DFT results

Calculations on CsCdP (space group P-6m2) with WC yield a formation energy of -0.3 eV per atom. With r²SCAN, we obtain for BaSrCl2Br2 (space group P4mm) a highest zone-centre vibration of the computed cell of 180.6 cm⁻¹ and an energy of mixing from SrClBr and BaClBr in the P4/nmm structure of 7.342 meV/atom. Calculations on PtNi₃Ge₂Si₂ (space group Amm2, No. 38) with r²SCAN yield a formation energy of -0.3 eV per atom. With PET-MAD-S 1.6 (machine-learned potential), we obtain for Ba₂LaTaO₆ (space group C2/m, No. 12) (P = 2.5 GPa) a lowest optical phonon at the zone centre (negative if imaginary) of 53.11 cm⁻¹. With r²SCAN, we obtain for Al₃NP₂ (space group P6₃mc, No. 186) a hole mass (harmonic mean over directions) of 0.454 m_e. With HSE06, we obtain for LaPtGe₂Sn (space group I4mm, No. 107) a calculated band gap of 0.0 eV. Calculations on ordered InP₀.₅Sb₀.₅ (space group Cm, No. 8) with GGA-PBEsol yield an elastic Debye temperature of 233.4 K. With SCAN, we obtain for VTaSi (space group P4/nmm, No. 129) a calculated band gap of 0.0 eV. With r²SCAN, we obtain for CaFeO4 (space group I-4) (on the lattice of CaRuO4) (remark: without LO-TO splitting) a highest zone-center phonon of 847 cm⁻¹. Calculations on Y₂AuGe (space group Amm2, No. 38) with HSE06 yield a calculated band gap of 0.0 eV. With r²SCAN, we obtain for NaSr₂AcTe₂Se₂ (space group P2/m, No. 10) a calculated band gap of 1.8 eV. With GGA-PBEsol, we obtain for Ti₆Nb₄CoPd (space group I4/mmm, No. 139) (under biaxial strain of +0.5% in the (110) plane) a density of states within about 0.4 eV of the Fermi level of 1.260 states/eV per atom, an energy relative to the unstrained cell of 0.227 meV/atom and a mean in-plane stress, positive in tension of 0.543 GPa. Calculations on Zr₅In₃ (space group Cmmm, No. 65) with PET-OMat-S (machine-learned potential) yield a bulk modulus of 88 GPa. Calculations on BeHgMgTe₃ (space group Imm2, No. 44) with GAM yield a volume of 32 Å³ per atom. Calculations on TiVCo₂P₂ (space group P4̄m2, No. 115) with MS0 yield a magnetic moment of 0.2 μB per atom. With GGA-PBEsol, we obtain for Nb₄B₂SnAs (space group P6̄m2, No. 187) a phonon-limited resistivity at 300 K of 25 μΩ cm. Calculations on La2Rh6BC (space group Fm-3m) (on the lattice of Sm2Rh6BC) with HISS yield a calculated band gap of 0.0 eV. With r2SCAN+D3(BJ), we obtain for In₂GaSe₃ (space group C2/m, No. 12) a mean distance from Ga to its 4 nearest neighbours of 2.507 Å and a mean distance from In to its 4 nearest neighbours of 2.661 Å. With r²SCAN, we obtain for BaSr₂Ga₃ (space group P1̄, No. 2) a highest zone-centre vibration of the computed cell of 220.6 cm⁻¹ and an energy of mixing from BaGa and SrGa in the R-3m structure of 2.704 meV/atom. With r²SCAN, we obtain for RbLuIn₂I₆ (space group R3, No. 146) a bulk modulus of 11 GPa. Calculations on BaRh₃Ge₂ (space group P6/mmm, No. 191) with GGA-PBEsol yield an elastic constant C44 of 78.06 GPa, a Drude plasma energy (mean over directions) of 4.339 eV, a Drude plasma energy (in the basal plane) of 2.714 eV, a Drude plasma energy (along c) of 6.462 eV, a resistivity times mean free path, ρλ (mean over directions) of 18.36 10⁻¹⁶ Ω m² and a resistivity times mean free path, ρλ (in the basal plane) of 36.87 10⁻¹⁶ Ω m². With HSEsol, we obtain for Au₂SbSn (space group Pm, No. 6) a density of states within about 0.2 eV of the Fermi level of 0.368 states/eV per atom and a mean Fermi velocity of 11.24 10⁵ m/s. With r2SCAN+D3(BJ), we obtain for Hf₃S₃SeTe₂ (space group P31m, No. 157) a lowest optical phonon at the zone centre (negative if imaginary) of 62.26 cm⁻¹. With HSE06, we obtain for BaMgAu₂Al₂ (space group P3̄m1, No. 164) a calculated band gap of 0.0 eV. Calculations on TiMo₅Sb₂ (space group P4̄m2, No. 115) (lattice parameters set to TiV₅Sb₂ values) with HSE06 yield a calculated band gap of 0.0 eV. Calculations on Hf2SnS3Se3 (space group P3m1) (-1.5% biaxial strain in the (0001) plane) with LDA yield an energy relative to the unstrained cell of 4.848 meV/atom and a mean in-plane stress, positive in tension of -2.337 GPa. Calculations on Zr2AuZn (space group Pmm2) with r²SCAN yield a density of states within about 0.2 eV of the Fermi level of 0.917 states/eV per atom, a mean Fermi velocity of 2.885 10⁵ m/s, a Drude plasma energy (mean over directions) of 3.848 eV and a resistivity times mean free path, ρλ (mean over directions) of 13.61 10⁻¹⁶ Ω m². Calculations on BaSrTa2N2S4 (space group I4mm) with TASK yield a calculated band gap of 0.4 eV. With RS-DDH, we obtain for W₃S₅Se (space group P3m1, No. 156) a calculated smallest direct gap of 1.755 eV. With r²SCAN, we obtain for ordered LiGe₂Sb₂.₅As₀.₅ (space group Cm, No. 8) a formation energy of -0.1 eV per atom. Calculations on LaZn₂GaAl (space group Imm2, No. 44) with HSE06 yield a calculated band gap of 0.0 eV. With GGA-PBEsol, we obtain for V4CN3 (space group Pmm2) (on the lattice of Ta4CN3) a phonon-limited resistivity at 300 K of 94 μΩ cm.